When the reaction NH3* + Cl* → NH2* + HCl* on Mo/Si-terminated tetragonal MoSi2(110) is calculated with optB88-vdW//rev-vdW-DF2 (remark: not checked against measurements), the reaction energy relative to isolated adsorbed species, without coadsorbate interactions is 1.29 eV.
When the reaction N-H* + Hf(NMe2)4 → N-Hf(NMe2)3* + HNMe2 (Hf(NMe2)4 = tetrakis(dimethylamido)hafnium) on AlN(0001), with NH2 on three in four of the top Al atoms and NH3 on the rest (1.00 nm² cell) is calculated with rev-vdW-DF2//r²SCAN+rVV10 (remark: not checked against measurements; includes a surface proton's move; the polar slab has an unscreened field), the ΔE, separated reactants → separated products is -0.94 eV.
When the reaction Ta-O + H2 → Ta-H + H-O of one molecule with one Ta-O bond in Ta2O5 (amorphous) (at one 2.05 Å bond picked as typical, with the attacked Ta bonded to 6 O, and the leaving O to 3 Ta at angles of 108° and 124° to the bond) is calculated with PBE0-D3(BJ) on r²SCAN+rVV10 geometries (remark: the same calculation in r2SCAN+rVV10 missed its lab check on reaction energies; a learned potential made the glass; the search is unsure in glasses with a metal; reducing the cations instead may be far more favourable; the attacked bond doesn't fully break), the reaction energy relative to the gas-phase molecule and the pristine glass (negative = exothermic) is 1.26 eV.
When CH2CH(a) → C2H2(a) + H(a) on the Rh(111) facet is calculated with RPBE//rev-vdW-DF2 (remark: not checked against measurements), the reaction energy relative to isolated adsorbed species, without coadsorbate interactions is -0.35 eV.
When Ti(NH)F4* dissociation into TiF4* and NH* on the N/Ti-terminated TiN(100) surface is calculated with rev-vdW-DF2 (remark: this method puts whole depositions too far uphill), the reaction energy relative to isolated adsorbed species, without coadsorbate interactions is 0.85 eV.
When the elementary step SiH3SiH2SiH2* → SiH2SiH2* + SiH3* on Si-terminated PtSi(011) (b < a < c setting) is calculated with RPBE//rev-vdW-DF2 (remark: not checked against measurements), the reaction energy relative to isolated adsorbed species, without coadsorbate interactions is -1.35 eV.
When the reaction MoCp(CO)(NO)* → MoCp(CO)* + NO* on Mo(321) is calculated with optB88-vdW//rev-vdW-DF2 (remark: this method puts whole depositions too far uphill), the reaction energy relative to isolated adsorbed species, without coadsorbate interactions is -0.28 eV.
We ran HSE06-D3(BJ)//r²SCAN+rVV10 on the reaction F* + HfCp(NMe2)3 → NMe2* + Hf(C5H5)F(NMe2)2 (HfCp(NMe2)3 = (cyclopentadienyl)tris(dimethylamido)hafnium) on amorphous Si3N4 functionalized with fluorine at 4.3 atoms/nm² and NH at 4.3 groups/nm² (1.16 nm² cell) (remark: not checked against measurements; its edge-sharing tetrahedra may be unusually reactive; one patch of a glass that a learned potential made; the product isn't quite the equation's; the slab has a lower form) and found that its ΔE, separated reactants → separated products is -0.68 eV.
When AlH(CH2CHCH2)* dissociation into AlH* and CH2CHCH2* on the Al/Ni-terminated NiAl(110) surface is calculated with optB88-vdW//rev-vdW-DF2 (remark: this method puts whole depositions too far uphill), the reaction energy relative to isolated adsorbed species, without coadsorbate interactions is 0.36 eV.
We ran r²SCAN+rVV10//rev-vdW-DF2 on the surface reaction Ta(NH)F4(a) → Ta(NH)F3(a) + F(a) on the N termination of ε-TaN(10-11) (remark: this method puts whole depositions too far uphill) and found that its reaction energy relative to isolated adsorbed species, without coadsorbate interactions is -1.14 eV.
When the decomposition of chemisorbed or physisorbed CH3CH(CH3)NC(CH3)N to surface-bound CH3C(CH3)NC(CH3)N and H on Co/Si-terminated CoSi(100) is calculated with RPBE//rev-vdW-DF2 (remark: not checked against measurements), the reaction energy relative to isolated adsorbed species, without coadsorbate interactions is 0.34 eV.
We ran r²SCAN+rVV10 on the reaction Sc (adatom) + Ga (top layer) → Sc (top layer) + Ga (adatom) (an adatom's exchange into the top layer) on clean GaN(10-10) (1.32 nm² cell) (remark: not checked against measurements) and found that its energy of reaction is -1.56 eV and its ΔE to the best-site product found is -1.64 eV.
We ran r²SCAN on r²SCAN+rVV10 geometries on the reaction Si-O + NH3 → Si-NH2 + H-O of one molecule with one Si-O bond in borophosphosilicate glass with three B and two P to 14 Si (modelled as Si28B6P4O75) (at one 1.66 Å bond picked for a low transition state, with the attacked Si bonded to 4 O, and the leaving O to 1 P and 1 Si at an angle of 123° to the bond) (remark: the same calculation in r2SCAN+rVV10 missed its lab check on reaction energies; the glass is a bond-switching model; other bonds change too; includes a lasting rearrangement of the glass) and found that its reaction energy relative to the gas-phase molecule and the pristine glass (negative = exothermic) is 0.21 eV.
We ran RPBE//rev-vdW-DF2 on the Ru(0001) surface step *Ru(acac)2 → *Ru(CH3C(O)CHC(CH2)O)(acac) + *H (acac: acetylacetonate) (remark: this method puts whole depositions too far uphill) and found that its reaction energy relative to isolated adsorbed species, without coadsorbate interactions is -0.55 eV.
When the decomposition of chemisorbed or physisorbed CHNH to surface-bound CNH and H on Si/Ti-terminated Ti5Si3(0001) is calculated with RPBE//rev-vdW-DF2 (remark: not checked against measurements; its magnetic state may differ from rev-vdW-DF2's; the program warned about an electronic state), the reaction energy relative to isolated adsorbed species, without coadsorbate interactions is -0.53 eV.
We ran r²SCAN+rVV10//rev-vdW-DF2 on CH3N(CH2)CHCHN(CH2)CH2(ads) → CH3N(CH)CHCHN(CH2)CH2(ads) + H(ads) on Ni-terminated δ-Ni2Si(100) (axes b < a < c) (remark: not checked against measurements) and found that its reaction energy relative to isolated adsorbed species, without coadsorbate interactions is 0.42 eV.
We ran HSE06-D3(BJ)//r²SCAN+rVV10 on the reaction SiCl2(g) → SiCl2* (addition to dangling bonds; the Si atom bridges the two sites) at the two atoms of the upper terrace's last dimer (bare Si and bare Si) on otherwise hydrogen-covered silicon (001)-(2×1) surface with SB steps in the rebonded configuration (4.73 nm² cell) (remark: not checked against measurements) and found that its energy change on going from the separated reactants to the product is -2.85 eV.
When the ligand transfer F* + Hacac → acac* + HF, which hands acac to a top Hf atom (originally bonded to 5 F and 1 O) on a-HfO2 with 6.7 F/nm² (1.19 nm² cell) is calculated with r²SCAN+rVV10 (remark: not checked against measurements; one patch of a glass that a learned potential made; the product has a lower form; the surface is metastable, as it has a lower form), the E_rxn, isolated reactants to isolated products is 0.46 eV and the E_des of the gaseous product is 1.18 eV.
When the reaction chain-C6* → CCCCC* + C* on Al-terminated θ-CuAl2(001) (chain-C6: a chain of bare carbon atoms) is calculated with r²SCAN+rVV10//rev-vdW-DF2 (remark: not checked against measurements; the surface itself rearranges), the reaction energy relative to isolated adsorbed species, without coadsorbate interactions is -0.02 eV.
When the etch step *NbOF + *F → NbOF2(g) (the Nb is an adatom, and takes F from the terrace) on Nb(110) with a terrace F coverage of 3.3 nm⁻² (1.23 nm² cell) is calculated with rev-vdW-DF2//r²SCAN+rVV10 (remark: not checked against measurements; its electronic state is in doubt; the product is barely a minimum), the energy of reaction to the adsorbed products, desorption energy not included is 0.52 eV.
When CH2NCH(a) → CHNCH(a) + H(a) on the Ir(111) facet is calculated with RPBE//rev-vdW-DF2 (remark: not checked against measurements), the reaction energy relative to isolated adsorbed species, without coadsorbate interactions is 0.34 eV.
When the reaction O-H* + AlMe2(OiPr) → O-AlMe(OiPr)* + CH4 (AlMe2(OiPr) = isopropoxodimethylaluminium) on a-SiO2 slab with 4.1 surface OH per nm² (1.45 nm² cell) is calculated with HSE06-D3(BJ)//r²SCAN+rVV10 (remark: not checked against measurements; one patch of a glass that a learned potential made; the gaseous product is hardly bound there; the slab has a lower form), the reaction energy with the products still adsorbed, referenced to the separated reactants is -2.33 eV.
We ran r²SCAN+rVV10 on the etch step (*Ge)(*GeCl)(*Si)SiCl + H(g) → (*Ge)(*Si)SiHCl + *GeCl• (H• breaking the Si-Ge dimer bond, from the Si side) on Si0.5Ge0.5(100) 2×1 with a single Cl bonded to each dimer atom (1.22 nm² cell) (remark: not checked against measurements; one random arrangement of the alloy) and found that its energy change from the separated reactants to the product is -1.37 eV and its reaction energy relative to the separated reactants, at the most favorable site found is -1.52 eV.
We ran rev-vdW-DF2 on the reaction SiC* → C* + Si* on Si-terminated tetragonal WSi2(112) (remark: not checked against measurements; the surface itself rearranges) and found that its reaction energy relative to isolated adsorbed species, without coadsorbate interactions is 0.72 eV.